DFT results

| formula | space group | system | theory | remark | E_rel (q = +1, from the q = 0 geometry) [eV] | Huang–Rhys factor S for relaxation in charge state +1 from the geometry of charge state 0 |
|---|---|---|---|---|---|---|
| HfO₂ | #29 | Ti-on-Hf substitution (Ti_Hf), μ_tot(q = +1) = 1 μB, μ_tot(q = 0) = 0 μB | DD-r²SCAN | the same atoms are lower as another defect; from an extrapolated curve; such values missed their lab check | 1.23 | 37 |